| formula | space group | theory | atomic volume [Å³/atom] |
|---|---|---|---|
| Tl2SeI2Br4 | I4/m | r2SCAN+rVV10 | 33 |